Computed values

formula & theory & remark & reaction energy for separately adsorbed reactants and products [eV] \\
\hline
elementary step RuF5* + * → RuF4* + F* on Ru(0001) & rev-vdW-DF2 & this method puts whole depositions too far uphill & -0.36 \\